Calculated properties

1. tetragonal Ta$_4$MoWCo$_2$ (P4/mmm), 1 + 1 superlattice: DFT (LDA) (remark: doubtful: it includes the strain energy of another functional's geometry) E$_f$ -0.1 eV per atom
2. TiSnSe4 (P2221), 2 + 2 superlattice: DFT-PBE conduction-band effective mass 0.42 m_0
3. InGaAl2P4 (P-4m2), superlattice, 3/3 stacking: DFT-PBE volume per atom 22 Å³/atom
4. rhombohedral Bi$_2$FeRuO$_6$ (R3), 1 + 1 superlattice: PBE+U spin polarization P close to the Fermi level -56.29 %, maximum site-projected spin moment 4.084 μB
5. tetragonal BST50 (P4mm), 2 + 2 superlattice: DFT-PBEsol m$_h$* (harmonic average over directions) 1.303 m_0
6. rhombohedral ScInGa$_2$O$_6$ (R3), 1 + 1 superlattice: DFT-PBEsol theoretical density 6.050 g cm⁻³, mean nearest-neighbour distance 1.970 Å, unit-cell parameter a 5.221 Å, c-axis length 13.79 Å, mean separation ⟨d⟩ between indium and its 6 closest neighbors 2.181 Å, mean separation ⟨d⟩ between scandium and its 6 closest neighbors 2.118 Å
7. rhombohedral Cs$_2$Cd$_2$Br$_3$Cl$_3$ (R$\bar{3}$m), 1 + 1 superlattice: PBEsol+D3(BJ) conduction-band effective mass 0.18 m_0
8. orthorhombic FeCoB$_2$ (Pbcm), 2 + 2 superlattice: PET-OMat-S (machine-learned potential) (remark: not the ground state) volume per atom 8 Å³/atom
9. CdHgSSe (P2221), 1 + 1 superlattice: DFT-PBE volume per atom 28 Å³/atom
10. InGaSSe, 2D sheet, two layers, turned 180°, Se over Ga: PBE+D3(BJ) ionization potential (IP) 5.9 eV
11. YNiCo (Imma): DFT-PBEsol magnetic moment per atom 0.3 Bohr magnetons per atom
12. monoclinic MgCdHg$_2$Te$_4$ (Pc), 2 + 2 superlattice: DFT-PBEsol mean separation ⟨d⟩ between cadmium and its 4 closest neighbors 2.818 Å, mean separation ⟨d⟩ between magnesium and its 4 closest neighbors 2.792 Å